Simulation summary

At the GGA-PBEsol level, Ti3SiN2 in P63/mmc shows a K_0 of 222 GPa.